First-principles data

Compound  Space group  Method  Computed band gap Eg [eV]  expt.
Sr19Al9N9  C2/m  hybrid DFT (HSE06)  0.00  -
Hf4ZnN2  R-3m, rhombohedral  r2SCAN+rVV10  0.00  -
BaNbO2N  P4/mmm, tetragonal  hybrid DFT (HSE06)  1.04  BaNbO2N (Pm-3m): optical gap 1.82 eV (powder, 298 K, absorption onset, UV-Vis reflectance)
YMg2O3  Immm  DFT (r2SCAN)  0.00  -